Q: What does r2SCAN give for a F_O center in rhombohedral barium titanate?
A: The distance from the F atom to its nearest neighbour, Ti (charge +1) is 2.20 Å, the displacement of the F atom from the lattice site (charge +1) is 0.05 Å, the distance from the F atom to its nearest neighbour, Ti (charge 0) is 2.15 Å and the displacement of the F atom from the lattice site (charge 0) is 0.01 Å.

Task: estimate the HSE06 result for a F_i center in rutile titanium dioxide (P42/mnm).
Answer: distance from the F atom to its nearest neighbour, Ti (charge -1) 2.11 Å

Task: estimate the HSE06 result for F on O's site in cubic SrTiO3 (Pm-3m).
Answer: distance from the F atom to its nearest neighbour, Ti (charge +1) 2.12 Å and displacement of the F atom from the lattice site (charge +1) 0.01 Å